1. CaPtGa₆ in P4/mmm, #123, Co replacing Pt (Co_{Pt}), 1 out of 4: r²SCAN lattice parameter along the a axis 4.241 Å, c-axis lattice parameter 8.226 Å, mean dopant–neighbour distance over the 8 closest atoms 2.426 Å, volume change per atom -1.719 %
2. Y₈GeAs₃Te₄ in R3̄m, #166, S replacing Te (S_{Te}) (site 1 of 2), 1 out of 8: r²SCAN lattice parameter along the a axis 8.392 Å, c-axis lattice parameter 20.98 Å, mean dopant–neighbour distance over the 6 closest atoms 2.997 Å, volume change per atom -1.783 %